Relaxed structures from a DFT study of these cases:
- a regular As-As bond with added 2 H near the interface of Al2O3 on As-terminated GaAs(001)
- a regular As-As bond near the interface of Al2O3 on As-terminated GaAs(001)

They can include metastable forms and reference structures, such as a clean host or a free molecule. Learned potentials proposed many of the starting structures, and made any amorphous part.

A periodic cell (Al56As56Ga48H6O78), relaxed in r2SCAN:
244
Lattice="11.3358 0 0 0 11.3358 0 -0.0883 -0.3394 31.3893" pbc="T T T"
As 9.627 3.468 0.053
As 3.639 3.526 0.27
As 1.122 6.532 0.273
As 7.539 7.301 0.315
As 0.874 0.4 0.384
H 0.055 5.476 0.511
As 10.325 10.021 0.554
As 4.855 10.15 0.742
As 6.563 0.586 0.926
Ga 8.575 5.276 1.408
Ga 11.163 2.516 1.631
Ga 2.704 5.269 1.697
Ga 5.379 2.675 1.765
Ga 0.037 8.065 1.821
Ga 5.897 8.173 1.881
Ga 2.756 11.015 1.896
Ga 8.577 10.937 2.084
As 7.074 3.967 3.017
As 4.238 6.734 3.055
As 9.84 6.674 3.131
As 1.318 3.846 3.161
As 4.125 1.161 3.296
As 9.938 1.157 3.302
As 1.441 9.481 3.262
As 7.147 9.532 3.455
Ga 5.649 5.323 4.51
Ga 8.413 2.565 4.59
Ga 11.273 5.289 4.57
Ga 2.871 8.063 4.627
Ga 0.002 10.969 4.646
Ga 2.71 2.539 4.695
Ga 8.549 8.039 4.728
Ga 5.61 11.029 4.673
As 7.056 1.108 6.04
As 4.227 3.944 6.011
As 9.857 3.918 6.041
As 1.4 6.673 6.012
As 4.223 9.547 6.046
As 1.371 1.052 6.094
As 7.029 6.676 6.058
As 9.939 9.541 6.068
Ga 5.622 2.512 7.442
Ga 0.023 8.117 7.45
Ga 8.483 10.982 7.446
Ga 11.263 2.476 7.47
Ga 2.811 5.308 7.476
Ga 8.454 5.296 7.487
Ga 5.647 8.142 7.469
Ga 2.811 10.963 7.476
As 4.234 1.067 8.858
As 9.874 1.053 8.902
As 1.377 3.88 8.881
As 7.04 3.882 8.892
As 4.222 6.736 8.895
As 9.903 6.728 8.855
As 1.409 9.53 8.881
As 7.071 9.564 8.876
Ga 2.801 2.451 10.291
Ga 8.443 2.469 10.32
Ga 5.644 5.314 10.304
Ga 11.291 5.309 10.293
Ga 2.81 8.141 10.33
Ga 8.502 8.137 10.288
Ga -0.019 10.939 10.28
Ga 5.658 11.005 10.289
As 1.4 1.004 11.695
As 4.221 3.886 11.694
As 9.841 3.924 11.71
As 1.376 6.71 11.727
As 7.093 6.713 11.712
As 9.905 9.543 11.719
As 4.235 9.595 11.701
As 7.053 1.056 11.761
Ga 11.254 2.429 13.014
Ga 2.789 5.266 13.121
Ga 5.693 8.189 13.058
Ga 5.631 2.514 13.155
Ga 8.45 5.31 13.233
Ga 11.291 8.111 13.159
Ga 2.838 10.976 13.181
Ga 8.514 10.968 13.153
As 1.358 3.754 14.432
As 4.306 6.724 14.43
As 9.925 1.077 14.518
As 7.117 9.499 14.54
As 4.241 1.115 14.596
As 1.408 9.503 14.568
As 7.019 3.873 14.67
As 9.912 6.713 14.658
Ga 11.215 5.026 15.894
Ga 2.871 8.025 15.875
Ga 0.053 11.014 15.946
Ga 5.807 11.053 15.874
Ga 2.75 2.496 16.043
Ga 5.486 5.287 16.024
Ga 8.506 2.427 16.053
Ga 8.542 8.192 16.116
As 1.918 6.008 17.016
H 3.066 10.76 16.962
As 4.153 9.735 17.153
As 9.548 10.108 17.156
As 1.365 1.027 17.526
As 7.066 1.005 17.541
As 9.981 3.698 17.479
As 3.716 4.324 17.455
As 6.975 6.755 17.515
H 0.282 2.091 17.659
H 5.928 2.057 17.674
H 1.474 6.334 18.427
Al 8.615 5.292 18.606
Al 10.046 9.842 19.419
Al 4.287 10.225 19.527
O 9.717 6.145 19.686
Al 6.405 7.407 19.77
O 10.928 8.335 19.967
O 5.31 0.293 20.078
O 5.104 8.737 20.147
O 8.421 10.145 20.132
O 2.581 10.338 20.074
O 8.152 4.382 20.165
O 2.26 7.512 20.241
Al 7.28 0.139 20.283
Al 1.465 0.61 20.334
O 2.729 2.024 20.255
O 5.474 3.248 20.419
Al 1.216 9.098 20.38
O 0.065 10.668 20.408
O 5.143 6.248 20.468
O 8.252 1.624 20.555
Al 4.438 1.797 20.568
O 0.249 1.998 20.609
O 0.35 4.659 20.608
Al 3.957 7.534 20.749
Al 7.238 3.087 20.818
O 2.838 4.711 20.81
Al 1.541 5.938 20.781
O 7.767 7.758 20.818
Al 1.53 3.294 20.936
Al 9.877 4.78 20.907
Al 9.612 7.442 20.931
Al 4.588 4.692 21.134
Al 9.979 1.686 21.282
Al 7.89 9.259 21.873
O 9.68 3.294 22.059
O 7.21 10.94 22.117
O 1.769 0.629 22.242
O 9.751 6.07 22.171
O 9.632 8.928 22.154
O 1.104 9.089 22.158
O 4.398 1.695 22.339
Al 10.965 10.157 22.372
O 10.148 0.428 22.492
O 1.316 6.389 22.506
O 3.771 7.693 22.479
O 7.003 2.915 22.595
O 1.479 3.457 22.875
O 4.84 4.524 22.852
O 4.131 10.238 22.91
Al 3.39 0.386 22.997
Al 2.074 7.925 23.024
O 6.691 8.546 23.177
Al 4.945 8.819 23.266
Al 5.439 2.608 23.444
Al 8.564 3.078 23.416
Al 1.337 1.801 23.54
Al 1.307 5.07 23.693
Al 7.516 0.239 23.75
Al 9.539 5.947 23.894
O 8.638 1.563 24.232
O 11.228 10.362 24.18
O 6.012 0.945 24.364
O 8.491 4.526 24.366
Al 10.053 0.426 24.523
O 2.726 1.123 24.477
O 8.754 7.402 24.456
O -0.034 1.823 24.595
Al 4.597 5.062 24.585
O 11.1 5.378 24.645
O 2.756 5.612 24.584
O 8.666 10.427 24.555
O 2.057 8.494 24.68
Al 6.738 7.677 24.822
O 4.943 3.323 24.948
O 4.931 8.256 24.941
O 6.283 5.942 25.019
Al 9.116 8.899 25.338
Al 0.781 9.541 25.4
Al 7.5 4.904 25.838
Al 3.487 9.009 25.81
O 4.248 10.605 25.931
Al 5.612 0.372 25.996
Al 2.854 0.556 26.173
O 7.573 8.529 26.265
O 10.729 8.766 26.284
Al -0.012 2.002 26.374
Al 2.73 6.039 26.374
O 1.913 10.359 26.407
O 10.314 0.529 26.494
O 4.148 5.047 26.483
Al 10.823 5.128 26.477
O 8.994 5.631 26.611
Al 4.728 3.393 26.725
O 4.458 1.52 26.834
O 1.711 1.885 26.811
O 6.989 0.06 26.927
O 10.618 3.476 26.959
O 6.557 3.839 26.957
O 1.135 5.622 26.962
O 3.17 7.687 26.968
Al 7.712 8.405 27.992
Al 11.119 8.691 28.104
Al 10.335 0.328 28.265
O 3.76 3.158 28.42
Al 8.837 5.662 28.392
O 7.421 6.74 28.491
Al 6.944 0.139 28.645
Al 1.726 2.368 28.561
O 9.409 8.605 28.616
Al 4.444 1.4 28.744
O 11.208 1.78 28.729
Al 6.817 3.574 28.732
O 10.552 5.518 28.678
O 1.043 7.627 28.681
O 0.194 10.349 28.661
Al 2.964 7.712 28.762
O 8.487 4.024 28.877
Al 1.048 5.745 28.904
O 5.141 -0.238 28.992
O 6.238 1.932 28.986
O 8.809 0.021 29.105
O 2.661 0.895 29.064
Al 10.546 3.543 29.076
O 1.07 3.903 29.145
O 2.914 5.903 29.076
O 7.114 9.541 29.227
O 4.846 7.795 29.291
O 5.665 4.861 29.392
O 2.944 9.434 29.375
Al 3.907 4.492 29.633
Al 1.751 10.751 29.554
Al 6.107 6.571 29.743
Al 4.758 9.551 29.742
Al 8.809 9.738 29.953
H 6.853 0.417 30.859

A periodic cell (Al56As56Ga48H6O78), relaxed in r2SCAN:
244
Lattice="11.3358 0 0 0 11.3358 0 -0.0883 -0.3394 31.3893" pbc="T T T"
As 9.627 3.467 0.047
As 3.638 3.521 0.269
As 1.121 6.526 0.269
As 7.542 7.304 0.31
As 0.875 0.401 0.38
H 0.056 5.471 0.516
As 10.328 10.022 0.551
As 4.858 10.153 0.74
As 6.568 0.588 0.919
Ga 8.578 5.278 1.402
Ga 11.166 2.519 1.624
Ga 2.708 5.268 1.692
Ga 5.382 2.675 1.759
Ga 0.04 8.068 1.812
Ga 5.901 8.176 1.877
Ga 2.758 11.018 1.889
Ga 8.581 10.938 2.078
As 7.076 3.969 3.007
As 4.241 6.736 3.047
As 9.844 6.677 3.123
As 1.321 3.849 3.154
As 4.128 1.163 3.289
As 9.941 1.16 3.294
As 1.444 9.483 3.253
As 7.151 9.535 3.45
Ga 5.653 5.326 4.501
Ga 8.416 2.569 4.579
Ga 11.278 5.294 4.56
Ga 2.875 8.067 4.617
Ga 0.006 10.972 4.637
Ga 2.714 2.543 4.688
Ga 8.553 8.042 4.72
Ga 5.613 11.033 4.663
As 7.058 1.115 6.028
As 4.23 3.949 6.001
As 9.861 3.923 6.027
As 1.403 6.68 6.001
As 7.033 6.68 6.048
As 4.226 9.552 6.034
As 1.375 1.056 6.084
As 9.942 9.546 6.058
Ga 5.626 2.518 7.432
Ga 0.028 8.125 7.44
Ga 8.484 10.99 7.433
Ga 11.267 2.483 7.455
Ga 2.815 5.317 7.463
Ga 8.462 5.3 7.473
Ga 5.651 8.149 7.454
Ga 2.818 10.969 7.467
As 9.908 6.733 8.842
As 4.24 1.074 8.85
As 9.876 1.063 8.884
As 1.38 3.888 8.863
As 7.047 3.889 8.878
As 4.225 6.748 8.88
As 1.414 9.538 8.87
As 7.071 9.572 8.861
Ga 2.802 2.463 10.274
Ga 8.445 2.473 10.308
Ga 5.652 5.327 10.28
Ga 11.3 5.317 10.278
Ga 8.503 8.144 10.265
Ga 2.818 8.153 10.321
Ga -0.015 10.955 10.26
Ga 5.664 11.011 10.283
As 1.396 1.022 11.676
As 4.238 3.896 11.664
As 9.844 3.933 11.693
As 1.39 6.711 11.713
As 7.089 6.732 11.694
As 9.908 9.55 11.687
As 4.233 9.613 11.697
As 7.068 1.056 11.755
Ga 11.254 2.447 13.005
Ga 5.619 2.505 13.132
Ga 2.824 5.274 13.103
Ga -0.029 8.136 13.118
Ga 5.697 8.21 13.051
Ga 8.532 10.959 13.146
Ga 8.446 5.321 13.197
Ga 2.832 11.005 13.174
As 1.414 3.737 14.404
As 4.303 6.761 14.432
As 9.976 1.043 14.512
As 7.098 9.535 14.543
As 1.363 9.556 14.537
As 4.184 1.183 14.589
As 7.001 3.894 14.636
As 9.893 6.758 14.609
Ga 0.016 5.157 15.734
Ga 2.85 8.135 15.822
Ga 5.732 11.119 15.831
Ga 8.432 2.322 15.917
Ga 5.469 5.298 16.022
Ga 8.545 8.228 16.115
Ga 0.139 11.062 16.061
Ga 2.675 2.474 16.166
As 1.94 6.097 16.996
As 4.311 9.612 17.145
As 9.906 3.827 17.18
As 9.56 10.133 17.158
H 5.414 8.582 17.288
As 7.046 1.026 17.514
As 3.694 4.378 17.47
As 7.057 6.673 17.529
As 1.621 0.825 17.582
H 5.944 2.116 17.637
H 10.841 2.926 17.956
H 1.383 6.386 18.373
Al 8.655 5.271 18.667
Al 10.023 9.841 19.425
Al 4.25 10.244 19.477
O 9.753 6.112 19.729
Al 6.403 7.41 19.765
O 10.909 8.334 19.967
O 5.309 0.294 20.065
O 5.1 8.746 20.121
O 8.385 10.124 20.136
O 2.577 10.309 20.098
Al 1.434 0.63 20.245
O 8.225 4.302 20.154
O 2.247 7.496 20.237
Al 7.253 0.118 20.327
O 2.725 2.037 20.267
O 5.483 3.25 20.42
Al 1.204 9.096 20.379
O 0.043 10.668 20.411
O 5.139 6.256 20.467
O 8.246 1.596 20.57
Al 4.433 1.799 20.561
O 0.221 2.013 20.612
O 0.356 4.646 20.616
Al 3.949 7.55 20.734
Al 7.241 3.061 20.828
O 2.841 4.705 20.828
Al 1.549 5.928 20.8
O 7.77 7.731 20.823
Al 1.534 3.281 20.957
Al 9.903 4.764 20.973
Al 9.619 7.435 20.953
Al 4.59 4.698 21.138
Al 9.973 1.67 21.307
Al 7.88 9.238 21.881
O 9.684 3.277 22.097
O 7.199 10.922 22.139
O 1.746 0.637 22.226
O 9.749 6.064 22.204
O 9.624 8.923 22.16
O 1.089 9.076 22.158
O 4.4 1.682 22.333
Al 10.964 10.156 22.373
O 10.131 0.414 22.511
O 1.308 6.381 22.519
O 3.763 7.696 22.468
O 7.003 2.905 22.603
O 1.47 3.454 22.89
O 4.847 4.524 22.854
O 4.118 10.236 22.938
Al 3.363 0.38 22.973
Al 2.068 7.923 23.024
O 6.681 8.53 23.176
Al 4.935 8.814 23.266
Al 5.434 2.59 23.449
Al 8.556 3.064 23.443
Al 1.324 1.792 23.541
Al 1.304 5.066 23.711
Al 7.511 0.225 23.771
Al 9.533 5.938 23.927
O 11.225 10.353 24.185
O 8.63 1.55 24.254
O 6.009 0.94 24.372
O 8.483 4.516 24.382
Al 10.049 0.413 24.537
O 2.718 1.112 24.469
O 8.743 7.397 24.466
O -0.043 1.816 24.602
Al 4.597 5.056 24.586
O 2.758 5.607 24.59
O 8.661 10.415 24.569
O 11.098 5.372 24.666
O 2.053 8.484 24.682
Al 6.729 7.67 24.827
O 4.935 3.316 24.948
O 4.924 8.247 24.941
O 6.278 5.936 25.026
Al 9.109 8.89 25.351
Al 0.777 9.53 25.403
Al 7.491 4.9 25.849
Al 3.482 9.005 25.811
O 4.245 10.598 25.944
Al 5.606 0.366 26.003
Al 2.85 0.549 26.166
O 7.562 8.524 26.272
O 10.725 8.755 26.29
Al -0.016 1.994 26.382
Al 2.734 6.034 26.379
O 1.908 10.352 26.406
O 10.311 0.519 26.501
O 4.15 5.041 26.488
Al 10.823 5.125 26.501
O 8.988 5.628 26.615
Al 4.723 3.385 26.725
O 4.454 1.517 26.836
O 1.71 1.879 26.81
O 6.987 0.058 26.93
O 10.614 3.468 26.97
O 6.55 3.83 26.962
O 1.142 5.613 26.97
O 3.169 7.683 26.971
Al 7.705 8.4 27.998
Al 11.115 8.684 28.109
Al 10.334 0.319 28.272
O 3.751 3.153 28.422
Al 8.832 5.66 28.396
O 7.415 6.734 28.494
Al 6.942 0.135 28.647
Al 1.732 2.365 28.559
O 9.403 8.599 28.619
Al 4.441 1.394 28.744
O 11.21 1.771 28.729
Al 6.812 3.569 28.736
O 10.552 5.516 28.663
O 1.041 7.622 28.685
O 0.192 10.34 28.664
Al 2.963 7.709 28.764
O 8.481 4.023 28.879
Al 1.05 5.741 28.909
O 5.139 -0.242 28.991
O 6.234 1.929 28.99
O 8.806 0.015 29.109
O 2.66 0.89 29.065
Al 10.547 3.532 29.071
O 1.067 3.897 29.146
O 2.914 5.9 29.081
O 7.109 9.538 29.231
O 4.844 7.79 29.294
O 5.661 4.856 29.396
O 2.943 9.43 29.378
Al 3.904 4.488 29.635
Al 1.75 10.746 29.553
Al 6.103 6.566 29.746
Al 4.758 9.548 29.741
Al 8.803 9.731 29.958
H 6.854 0.419 30.851

A periodic cell (Al56As56Ga48H6O78, charge +1, net moment 1 μB), relaxed in r2SCAN:
244
Lattice="11.3358 0 0 0 11.3358 0 -0.0883 -0.3394 31.3893" pbc="T T T"
As 9.623 3.469 0.051
As 3.629 3.523 0.277
As 1.113 6.531 0.271
As 7.54 7.311 0.318
As 0.871 0.408 0.382
H 0.046 5.477 0.517
As 10.325 10.029 0.561
As 4.852 10.159 0.744
As 6.561 0.593 0.923
Ga 8.573 5.284 1.402
Ga 11.16 2.524 1.629
Ga 2.7 5.276 1.693
Ga 5.376 2.68 1.762
Ga 0.033 8.074 1.816
Ga 5.894 8.183 1.88
Ga 2.752 11.025 1.892
Ga 8.572 10.946 2.082
As 7.067 3.979 3.01
As 4.23 6.746 3.049
As 9.835 6.685 3.127
As 1.311 3.859 3.157
As 4.118 1.171 3.293
As 9.931 1.169 3.299
As 1.434 9.492 3.257
As 7.14 9.544 3.454
Ga 5.641 5.336 4.497
Ga 8.404 2.579 4.578
Ga 11.266 5.302 4.561
Ga 2.864 8.077 4.617
Ga -0.006 10.98 4.636
Ga 2.702 2.553 4.686
Ga 8.542 8.05 4.719
Ga 5.601 11.042 4.663
As 7.044 1.127 6.029
As 9.846 3.934 6.032
As 4.215 3.963 6.002
As 1.388 6.692 6.003
As 7.017 6.692 6.049
As 4.211 9.564 6.038
As 1.359 1.07 6.084
As 9.929 9.556 6.06
Ga 5.61 2.532 7.425
Ga 0.013 8.134 7.438
Ga 8.469 11.001 7.426
Ga 11.251 2.495 7.454
Ga 2.799 5.33 7.46
Ga 8.443 5.312 7.471
Ga 5.635 8.16 7.451
Ga 2.799 10.984 7.459
As 4.218 1.093 8.845
As 9.888 6.746 8.845
As 9.856 1.074 8.885
As 1.363 3.905 8.867
As 7.023 3.905 8.88
As 4.205 6.761 8.883
As 1.396 9.556 8.869
As 7.054 9.586 8.861
Ga 2.79 2.486 10.27
Ga 8.423 2.487 10.296
Ga 5.626 5.34 10.282
Ga 11.275 5.33 10.278
Ga 2.798 8.173 10.312
Ga 8.481 8.157 10.262
Ga 5.641 11.029 10.263
Ga 11.301 10.967 10.255
As 1.382 1.037 11.668
As 7.03 1.078 11.746
As 4.214 3.915 11.684
As 9.819 3.937 11.695
As 1.365 6.739 11.708
As 7.07 6.742 11.695
As 4.225 9.627 11.694
As 9.889 9.561 11.693
Ga 11.248 2.458 12.994
Ga 5.673 8.211 13.048
Ga 5.618 2.538 13.145
Ga 2.789 5.312 13.095
Ga 11.272 8.138 13.129
Ga 2.827 11.032 13.144
Ga 8.491 10.974 13.109
Ga 8.412 5.321 13.194
As 1.321 3.831 14.391
As 4.27 6.789 14.434
As 9.846 1.126 14.481
As 1.374 9.572 14.517
As 7.062 9.579 14.54
As 4.171 1.196 14.589
As 9.876 6.728 14.611
As 6.987 3.915 14.666
Ga 0.053 11.161 15.847
Ga 11.188 5.067 15.882
Ga 2.825 8.134 15.855
Ga 5.719 11.151 15.858
Ga 8.502 2.498 16.045
Ga 2.682 2.611 16.018
Ga 5.445 5.328 16.015
Ga 8.417 8.127 16.034
As 1.867 6.106 16.989
As 9.898 9.739 17.099
As 4.347 9.586 17.172
H 2.547 -0.038 17.252
H 5.449 8.566 17.328
As 1.449 0.987 17.481
As 7.114 0.996 17.498
As 10.131 3.587 17.467
As 3.65 4.416 17.453
As 7.062 6.623 17.54
H 6.059 2.077 17.752
H 1.404 6.428 18.392
Al 8.739 5.185 18.599
Al 10.059 9.842 19.468
Al 4.299 10.216 19.527
O 9.76 6.109 19.7
Al 6.426 7.376 19.775
O 10.939 8.326 19.962
O 5.34 0.282 20.075
O 5.119 8.717 20.145
O 8.426 10.143 20.065
O 2.585 10.338 20.051
O 8.212 4.326 20.156
O 2.275 7.492 20.246
Al 7.288 0.108 20.333
O 2.745 1.997 20.256
Al 1.471 0.605 20.379
O 5.493 3.234 20.419
Al 1.234 9.081 20.383
O 0.082 10.662 20.402
O 5.163 6.23 20.477
O 8.26 1.595 20.566
Al 4.457 1.781 20.583
O 0.262 1.986 20.632
O 0.373 4.639 20.627
Al 7.259 3.066 20.828
O 2.86 4.69 20.824
Al 1.564 5.918 20.805
Al 3.974 7.517 20.759
O 7.788 7.743 20.818
Al 9.906 4.757 20.946
Al 9.632 7.415 20.932
Al 1.55 3.277 20.957
Al 4.609 4.675 21.151
Al 9.992 1.669 21.306
Al 7.891 9.201 21.924
O 9.697 3.272 22.085
O 9.645 8.916 22.136
O 7.243 10.894 22.127
O 9.758 6.057 22.188
O 1.116 9.075 22.159
O 1.786 0.613 22.26
O 4.413 1.683 22.347
Al 10.978 10.135 22.402
O 10.162 0.4 22.498
O 1.324 6.373 22.52
O 3.778 7.677 22.487
O 7.019 2.897 22.601
O 1.495 3.441 22.892
O 4.861 4.506 22.864
O 4.159 10.227 22.871
Al 3.412 0.37 23.016
Al 2.082 7.909 23.039
O 6.69 8.511 23.187
Al 4.945 8.804 23.279
Al 8.574 3.059 23.439
Al 5.454 2.598 23.455
Al 1.352 1.787 23.565
Al 1.317 5.056 23.717
Al 7.531 0.213 23.769
Al 9.545 5.932 23.917
O 8.651 1.538 24.24
O 11.241 10.34 24.198
O 6.023 0.924 24.362
O 8.494 4.511 24.378
O 2.744 1.106 24.489
O 8.763 7.396 24.458
Al 10.066 0.405 24.554
O -0.023 1.802 24.611
Al 4.607 5.046 24.601
O 2.77 5.604 24.593
O 8.678 10.398 24.562
O 11.108 5.366 24.66
O 2.068 8.488 24.688
Al 6.737 7.66 24.846
O 4.954 3.305 24.959
O 6.288 5.927 25.031
O 4.935 8.248 24.953
Al 9.123 8.877 25.365
Al 0.79 9.523 25.425
Al 3.491 9.001 25.831
Al 7.504 4.888 25.852
O 4.257 10.596 25.924
Al 5.62 0.362 26.003
Al 2.866 0.545 26.189
O 7.575 8.511 26.279
O 10.736 8.748 26.302
Al -0.007 1.987 26.397
Al 2.744 6.026 26.39
O 1.93 10.342 26.423
O 10.32 0.507 26.501
O 4.16 5.032 26.491
Al 10.83 5.122 26.502
O 8.994 5.627 26.613
Al 4.737 3.377 26.738
O 4.466 1.506 26.843
O 1.722 1.875 26.817
O 7.001 0.05 26.928
O 10.616 3.464 26.962
O 6.563 3.823 26.969
O 1.15 5.606 26.969
O 3.179 7.675 26.979
Al 7.711 8.392 28.008
Al 11.12 8.674 28.126
Al 10.338 0.308 28.276
O 3.764 3.146 28.428
Al 8.839 5.655 28.395
O 7.42 6.726 28.499
Al 6.95 0.128 28.647
Al 1.738 2.36 28.568
O 9.408 8.592 28.629
O 11.212 1.767 28.717
Al 6.824 3.562 28.744
O 10.559 5.513 28.657
O 1.05 7.613 28.691
O 0.199 10.333 28.671
Al 4.45 1.388 28.755
Al 2.97 7.701 28.775
O 8.495 4.016 28.877
Al 1.056 5.733 28.913
O 5.146 -0.25 28.987
O 6.244 1.92 28.993
O 8.81 0.008 29.112
O 2.667 0.884 29.069
Al 10.546 3.529 29.072
O 1.068 3.891 29.15
O 2.921 5.89 29.082
O 7.112 9.532 29.236
O 4.849 7.784 29.301
O 5.671 4.848 29.405
O 2.949 9.424 29.383
Al 3.913 4.481 29.643
Al 1.756 10.74 29.562
Al 4.765 9.542 29.746
Al 6.108 6.559 29.753
Al 8.805 9.726 29.967
H 6.847 0.423 30.856

A periodic cell (Al56As56Ga48H6O78), relaxed in r2SCAN:
244
Lattice="11.3358 0 0 0 11.3358 0 -0.0883 -0.3394 31.3893" pbc="T T T"
As 9.624 3.475 0.054
As 3.632 3.532 0.274
As 1.117 6.539 0.272
As 7.534 7.309 0.319
As 0.87 0.407 0.383
H 0.05 5.483 0.51
As 10.321 10.029 0.559
As 4.849 10.159 0.743
As 6.558 0.594 0.924
Ga 8.571 5.285 1.41
Ga 11.158 2.526 1.635
Ga 2.699 5.278 1.698
Ga 5.373 2.682 1.766
Ga 0.032 8.073 1.821
Ga 5.891 8.182 1.884
Ga 2.749 11.025 1.897
Ga 8.57 10.947 2.084
As 7.066 3.978 3.017
As 4.229 6.746 3.056
As 9.834 6.686 3.133
As 1.311 3.859 3.162
As 4.117 1.171 3.297
As 9.929 1.169 3.302
As 1.432 9.492 3.263
As 7.138 9.544 3.456
Ga 5.64 5.336 4.51
Ga 8.404 2.578 4.59
Ga 11.265 5.302 4.572
Ga 2.862 8.077 4.628
Ga -0.008 10.981 4.646
Ga 2.702 2.552 4.696
Ga 8.54 8.052 4.729
Ga 5.601 11.042 4.674
As 7.043 1.125 6.039
As 9.846 3.933 6.042
As 4.215 3.961 6.011
As 1.388 6.69 6.013
As 4.212 9.563 6.047
As 1.359 1.069 6.093
As 7.018 6.692 6.058
As 9.926 9.557 6.069
Ga 5.61 2.531 7.441
Ga 8.468 11 7.446
Ga 11.252 2.493 7.472
Ga 2.799 5.327 7.476
Ga 8.443 5.312 7.487
Ga 0.01 8.135 7.45
Ga 5.636 8.158 7.469
Ga 2.799 10.982 7.475
As 4.219 1.09 8.857
As 9.857 1.073 8.902
As 1.363 3.901 8.881
As 7.025 3.903 8.891
As 9.888 6.748 8.855
As 4.207 6.758 8.897
As 1.393 9.553 8.879
As 7.055 9.584 8.877
Ga 2.79 2.478 10.292
Ga 8.424 2.49 10.32
Ga 5.631 5.337 10.304
Ga 11.276 5.332 10.293
Ga 2.795 8.169 10.328
Ga 8.485 8.156 10.288
Ga 5.639 11.027 10.288
Ga 11.3 10.96 10.279
As 1.379 1.034 11.687
As 4.216 3.908 11.698
As 9.819 3.95 11.706
As 1.365 6.735 11.722
As 7.072 6.741 11.715
As 4.214 9.626 11.705
As 9.891 9.559 11.718
As 7.035 1.074 11.761
Ga 11.235 2.458 13.006
Ga 2.79 5.304 13.115
Ga 5.673 8.223 13.062
Ga 8.493 10.98 13.147
Ga 5.62 2.531 13.168
Ga 8.425 5.334 13.232
Ga 11.278 8.127 13.159
Ga 2.811 11.015 13.178
As 1.329 3.813 14.406
As 4.278 6.779 14.443
As 9.883 1.116 14.501
As 7.079 9.546 14.549
As 4.181 1.173 14.606
As 1.362 9.562 14.558
As 7.001 3.903 14.683
As 9.883 6.738 14.656
Ga 11.196 5.053 15.893
Ga 2.823 8.113 15.863
Ga -0.011 11.064 15.93
Ga 5.749 11.127 15.866
Ga 2.688 2.583 16.039
Ga 5.468 5.325 16.028
Ga 8.507 2.462 16.07
Ga 8.513 8.209 16.113
As 1.88 6.081 17.001
As 4.351 9.567 17.166
As 9.52 10.123 17.163
H 2.547 -0.062 17.271
H 5.451 8.547 17.336
As 1.444 0.957 17.491
As 7.05 1.034 17.544
As 10.13 3.582 17.481
As 3.673 4.393 17.456
As 7.079 6.642 17.532
H 5.926 2.099 17.7
H 1.416 6.395 18.408
Al 8.733 5.189 18.593
Al 10.044 9.833 19.418
Al 4.287 10.21 19.512
O 9.759 6.107 19.696
Al 6.431 7.369 19.764
O 10.931 8.326 19.955
O 2.575 10.333 20.043
O 5.31 0.275 20.079
O 5.119 8.719 20.144
O 8.415 10.12 20.133
O 8.205 4.33 20.157
O 2.273 7.497 20.243
Al 7.278 0.118 20.294
Al 1.456 0.607 20.338
O 2.736 2.006 20.252
O 5.488 3.232 20.419
Al 1.22 9.085 20.371
O 0.064 10.659 20.409
O 5.159 6.228 20.469
O 8.263 1.596 20.566
Al 4.446 1.781 20.569
O 0.254 1.99 20.626
O 0.37 4.64 20.624
Al 3.974 7.517 20.747
Al 7.254 3.064 20.816
O 2.854 4.694 20.819
Al 1.559 5.923 20.789
O 7.785 7.728 20.817
Al 1.545 3.279 20.945
Al 9.902 4.756 20.934
Al 9.627 7.417 20.926
Al 4.603 4.676 21.138
Al 9.986 1.667 21.295
Al 7.899 9.234 21.869
O 9.698 3.273 22.081
O 9.642 8.908 22.15
O 7.215 10.918 22.122
O 1.778 0.616 22.244
O 9.761 6.054 22.181
O 1.115 9.078 22.15
O 4.406 1.684 22.34
Al 10.971 10.137 22.373
O 10.153 0.406 22.5
O 1.326 6.378 22.511
O 3.783 7.677 22.478
O 7.014 2.902 22.595
O 1.493 3.444 22.885
O 4.854 4.509 22.855
O 4.135 10.223 22.905
Al 3.399 0.374 22.999
Al 2.086 7.916 23.021
O 6.699 8.525 23.172
Al 4.955 8.807 23.261
Al 5.448 2.6 23.444
Al 8.57 3.061 23.426
Al 1.345 1.788 23.544
Al 1.316 5.06 23.7
Al 7.521 0.221 23.754
Al 9.545 5.933 23.903
O 8.643 1.545 24.237
O 11.234 10.341 24.182
O 6.017 0.932 24.363
O 8.496 4.512 24.372
Al 10.059 0.408 24.525
O 2.735 1.11 24.479
O 8.759 7.39 24.459
O -0.028 1.806 24.596
Al 4.606 5.05 24.588
O 2.767 5.601 24.587
O 8.671 10.411 24.559
O 11.108 5.367 24.652
O 2.068 8.485 24.677
Al 6.747 7.665 24.822
O 4.942 8.248 24.939
O 4.953 3.311 24.952
O 6.289 5.932 25.021
Al 9.124 8.885 25.342
Al 0.789 9.525 25.403
Al 7.504 4.893 25.841
Al 3.498 8.998 25.808
O 4.253 10.596 25.935
Al 5.615 0.363 25.997
Al 2.858 0.545 26.176
O 7.579 8.518 26.268
O 10.736 8.751 26.288
Al -0.009 1.992 26.374
Al 2.74 6.029 26.377
O 1.916 10.349 26.408
O 10.318 0.518 26.497
O 4.158 5.037 26.486
Al 10.83 5.121 26.487
O 8.996 5.624 26.611
Al 4.735 3.383 26.728
O 4.462 1.512 26.836
O 1.714 1.875 26.814
O 6.993 0.053 26.928
O 10.622 3.465 26.96
O 6.562 3.83 26.962
O 1.146 5.611 26.964
O 3.179 7.678 26.968
Al 7.715 8.4 27.995
Al 11.123 8.684 28.108
Al 10.338 0.32 28.269
O 3.766 3.151 28.423
Al 8.84 5.657 28.391
O 7.425 6.735 28.496
Al 6.947 0.133 28.646
Al 1.728 2.361 28.564
O 9.412 8.6 28.619
Al 4.447 1.394 28.746
O 11.21 1.773 28.733
Al 6.821 3.568 28.736
O 10.557 5.514 28.665
O 1.048 7.62 28.68
O 0.197 10.341 28.665
Al 2.968 7.707 28.762
O 8.492 4.019 28.876
Al 1.054 5.739 28.904
O 5.144 -0.243 28.992
O 6.242 1.926 28.988
O 8.811 0.016 29.108
O 2.664 0.89 29.068
Al 10.547 3.535 29.076
O 1.071 3.897 29.147
O 2.918 5.897 29.078
O 7.116 9.537 29.228
O 4.848 7.791 29.294
O 5.67 4.856 29.397
O 2.945 9.429 29.377
Al 3.912 4.487 29.635
Al 1.752 10.746 29.558
Al 6.109 6.567 29.747
Al 4.758 9.548 29.744
Al 8.81 9.733 29.956
H 6.845 0.422 30.856
